Relaxed structures from a DFT study of interstitial B in In4AsP3 (P-43m)

They can include metastable forms and reference structures, such as a clean host or a free molecule. Learned potentials proposed many of the starting structures, and made any amorphous part.

A periodic cell (As6BIn24P18, charge -1), relaxed in r2SCAN+rVV10 with forces of up to 0.14 eV/Å left:
49
Lattice="-5.9341 -5.9341 5.9341 -5.9341 5.9341 5.9341 -5.9341 0 -11.8683" pbc="T T T"
In -10.378 -1.578 -7.351
In -7.708 1.381 -7.385
As -5.919 0.053 -6
As -11.848 -5.919 -5.892
P -8.885 -2.994 -5.872
As -11.897 -0.048 -5.853
P -9.059 2.91 -5.784
In -7.407 -1.461 -4.461
In -13.364 4.412 -4.436
In -10.444 -4.333 -4.29
In -10.46 1.485 -4.267
P -5.933 -2.953 -2.984
P -2.979 -0.006 -2.997
P -8.768 0.103 -2.964
B -11.35 -2.887 -2.853
P -11.927 2.993 -2.876
P -12.993 -2.307 -2.294
In -10.056 -1.575 -1.579
In -7.435 -4.439 -1.526
In -16.263 -1.493 -1.475
In -4.422 -1.505 -1.528
In -7.368 1.599 -1.5
In -10.313 4.462 -1.541
In -13.39 1.464 -1.45
As -11.764 -0.077 -0.088
As -5.924 0.008 -0.01
P -8.89 2.994 0.001
P -8.766 -2.978 0.095
In -13.363 -1.506 1.417
In -10.35 -4.391 1.48
In -10.402 1.508 1.458
In -4.445 1.503 1.525
In -7.422 4.434 1.505
In -7.414 -1.445 1.564
P -11.838 -2.916 2.92
P -3.067 -0.116 2.943
P -14.797 -0.003 2.911
P -5.99 -2.933 3.035
P -8.896 0.069 2.967
P -5.92 2.978 2.99
In -7.446 -4.485 4.431
In -10.368 -1.459 4.373
In -7.408 1.504 4.461
P -8.99 -3.022 5.841
As -11.852 0.02 5.93
P -8.907 2.977 5.923
In -7.72 -1.457 7.332
In -10.446 1.621 7.447
P -9.029 0.143 8.893

A periodic cell (As12BIn48P36, charge -1), relaxed in r2SCAN+rVV10 with forces of up to 0.11 eV/Å left:
97
Lattice="5.9341 11.8683 5.9341 5.9341 5.9341 -11.8683 -5.9341 11.8683 -5.9341" pbc="T T T"
As 0.044 17.832 -17.744
In 1.457 19.414 -16.159
P 2.971 11.858 -14.806
P 0.001 14.835 -14.818
P 2.975 17.808 -14.823
In 1.495 16.332 -13.378
In 1.831 22.19 -13.448
In 4.384 13.351 -13.281
In 4.444 19.278 -13.336
As -0.009 11.876 -11.864
As -0.051 17.864 -11.915
As 5.906 11.81 -11.799
P 2.916 14.86 -11.84
P 3.085 20.75 -11.755
As 5.951 23.752 -11.834
In 4.16 10.396 -10.45
In 4.43 16.28 -10.351
In -1.55 16.37 -10.375
In 1.487 19.331 -10.372
In 7.442 13.35 -10.328
In 1.388 13.481 -10.34
In 7.443 19.297 -10.336
In 4.47 22.254 -10.286
In 7.462 25.252 -10.332
P 0.009 8.893 -8.881
P -2.938 11.879 -8.89
P 2.822 11.985 -8.922
P 5.924 14.81 -8.885
P -0.083 14.918 -8.878
P 2.951 17.795 -8.92
P 5.939 20.745 -8.865
P 2.956 23.751 -8.881
B 6.505 8.993 -8.792
P 4.851 9.522 -8.21
In 4.09 7.303 -7.392
In 1.529 10.359 -7.416
In 4.447 13.289 -7.437
In -1.512 13.398 -7.411
In 1.532 16.282 -7.437
In 7.439 16.27 -7.438
In 4.404 19.286 -7.439
In 1.509 22.227 -7.432
In 7.416 22.228 -7.445
In 4.412 25.251 -7.431
As 6.034 11.764 -6.016
P 8.84 20.684 -6.013
P 2.958 2.969 -5.916
P -2.954 8.903 -5.916
As -0.011 11.863 -5.921
P -2.962 14.819 -5.895
P 2.972 14.788 -5.941
P 8.899 14.821 -5.924
As 0.045 17.803 -5.933
As 5.905 17.764 -5.94
P 2.978 20.769 -5.924
P 2.812 8.856 -5.775
In 4.451 10.341 -4.491
In 7.396 13.333 -4.46
In 10.381 16.27 -4.456
In -1.516 10.372 -4.397
In 1.496 13.365 -4.411
In -1.48 16.307 -4.439
In 4.396 16.267 -4.426
In 1.525 19.314 -4.41
In 7.401 19.283 -4.432
In 4.443 22.228 -4.417
In 1.381 7.428 -4.289
P 0.001 2.951 -2.954
P 5.93 8.902 -2.956
P 2.972 11.831 -2.987
P 5.885 14.783 -2.972
P 8.784 17.658 -3.025
P -2.802 17.924 -2.98
P 0.068 20.824 -2.96
P 2.922 5.931 -2.916
P -0.088 8.907 -2.864
P -0.005 14.827 -2.946
P 2.969 17.791 -2.946
In 1.5 4.389 -1.459
In 4.441 7.423 -1.499
In 1.532 10.338 -1.499
In 4.388 13.34 -1.501
In 7.364 16.214 -1.494
In 1.492 16.295 -1.486
In 4.433 19.3 -1.486
In -1.418 19.395 -1.485
In 1.537 22.277 -1.471
P 2.97 8.863 0.013
As 0.033 11.836 0.025
As 5.934 11.867 0.008
P 2.954 14.822 0.017
As 5.92 17.779 0.03
In 4.434 10.339 1.501
In 7.447 13.367 1.521
In 4.412 16.277 1.526
P 2.973 11.833 2.97
In 4.458 13.314 4.418

A periodic cell (As6BIn24P18, atomic moments summing to 0.5 μB), relaxed in r2SCAN+rVV10 with forces of up to 0.33 eV/Å left:
49
Lattice="-5.9341 -5.9341 5.9341 -5.9341 5.9341 5.9341 -5.9341 0 -11.8683" pbc="T T T"
In -7.436 -1.486 -10.354
In -10.391 -1.566 -7.389
In -7.704 1.381 -7.285
As -5.907 0.035 -5.965
As -11.843 -5.886 -5.871
P -8.837 -2.97 -5.942
As -11.889 -0.017 -5.892
P -9.051 2.957 -5.819
In -10.227 -4.425 -4.386
In -7.41 -1.478 -4.444
In -10.46 1.504 -4.314
B -11.26 -3.048 -3.005
P -5.946 -2.943 -2.953
P -2.967 -0.001 -2.954
P -8.839 0.06 -2.986
P -11.916 3.002 -2.91
P -12.798 -2.379 -2.401
In -7.433 -4.439 -1.511
In -10.157 -1.533 -1.517
In -4.43 -1.494 -1.5
In -13.359 1.469 -1.494
In -7.428 1.561 -1.493
In -10.332 4.445 -1.53
As -11.787 -0.041 -0.042
As -5.946 0.018 -0.001
P -8.908 2.991 0.015
P -8.83 -2.994 0.068
In -13.33 -1.546 1.445
In -10.348 -4.421 1.524
In -7.459 -1.442 1.54
In -10.398 1.536 1.505
In -4.463 1.516 1.53
In -7.438 4.447 1.512
P -14.743 -0.062 2.943
P -11.854 -2.965 2.952
P -6.01 -2.92 3.008
P -3.051 -0.058 2.965
P -8.924 0.053 2.98
P -5.947 2.985 2.983
In -10.39 -1.48 4.393
In -7.435 1.517 4.448
In -7.438 -4.448 4.451
In -4.461 4.453 4.454
P -8.98 -3 5.884
As -11.858 0.019 5.944
P -8.9 2.993 5.941
In -7.752 -1.334 7.308
In -10.451 1.63 7.437
P -9.052 0.138 8.916

A periodic cell (As12BIn48P36, atomic moments summing to 0.5 μB), relaxed in r2SCAN+rVV10 with forces of up to 0.21 eV/Å left:
97
Lattice="5.9341 11.8683 5.9341 5.9341 5.9341 -11.8683 -5.9341 11.8683 -5.9341" pbc="T T T"
In 1.517 16.294 -13.413
In 4.399 13.353 -13.345
P 2.944 14.839 -11.869
As 0.001 17.808 -11.899
P 3.047 20.71 -11.82
In 4.161 10.498 -10.519
In 7.445 13.361 -10.351
In 1.414 13.46 -10.384
In -1.53 16.322 -10.378
In 4.441 16.273 -10.375
In 1.506 19.302 -10.358
In 4.454 22.226 -10.346
B 6.557 8.82 -8.94
P 2.837 11.974 -8.923
P 5.936 14.813 -8.901
P -0.041 14.889 -8.902
P 2.974 17.777 -8.923
P 5.935 20.734 -8.909
P -0.001 20.756 -8.905
P 2.963 23.724 -8.913
P 8.901 23.713 -8.899
P 5.937 26.685 -8.906
P 5.003 9.453 -8.343
In 7.658 10.318 -7.476
In 4.45 13.318 -7.453
In -1.48 13.36 -7.47
In 4.422 19.284 -7.452
In 7.406 22.217 -7.475
In 4.414 25.232 -7.455
In 1.508 10.347 -7.443
In 1.538 16.272 -7.446
In 7.449 16.273 -7.446
In 1.513 22.214 -7.45
In 4.156 7.281 -7.307
As 6.014 11.797 -5.996
P -2.904 14.815 -5.967
P 8.847 20.707 -6.002
As -5.88 11.89 -5.892
As 0.005 11.853 -5.935
P 2.986 14.79 -5.947
P 8.912 14.819 -5.935
As 0.046 17.792 -5.946
As 5.923 17.768 -5.945
P 2.979 20.754 -5.945
As 5.927 23.73 -5.946
P 2.965 26.693 -5.938
P 2.839 8.867 -5.813
In 4.455 10.338 -4.475
In 7.424 13.349 -4.452
In -1.467 16.286 -4.456
In 10.39 16.28 -4.453
In -1.475 10.31 -4.444
In -4.292 13.372 -4.399
In 1.519 13.352 -4.429
In 4.419 16.265 -4.436
In 1.528 19.302 -4.426
In 7.406 19.291 -4.434
In 4.431 22.216 -4.438
In 1.423 7.396 -4.331
P -2.893 11.803 -2.973
P 2.985 11.829 -2.99
P 0.009 14.811 -2.973
P 5.911 14.79 -2.978
P 8.835 17.715 -3.012
P -2.875 17.843 -3.001
P 2.975 17.777 -2.969
P 0.042 20.781 -2.968
P 5.933 20.755 -2.966
P 2.982 23.726 -2.977
P 2.95 5.915 -2.943
P -0.04 8.88 -2.91
In 1.516 4.373 -1.498
In 4.443 7.415 -1.51
In 1.538 10.328 -1.519
In -1.467 13.327 -1.506
In 4.416 13.337 -1.514
In 7.395 16.234 -1.51
In 1.51 16.272 -1.512
In -1.46 19.337 -1.509
In 4.428 19.286 -1.511
In 1.52 22.246 -1.494
As 0.007 5.898 0.009
P 2.982 8.866 -0.001
As 0.044 11.827 0.001
As 5.938 11.846 -0.004
P 2.966 14.806 -0.004
As 0.015 17.788 -0.004
As 5.927 17.774 0.006
P 2.972 20.749 -0.008
In 4.437 10.336 1.504
In 1.523 13.346 1.511
In 7.446 13.356 1.502
In 4.417 16.267 1.503
In 1.517 19.297 1.504
P 2.986 11.84 2.973
P 5.937 14.814 2.96
In 4.465 13.334 4.425
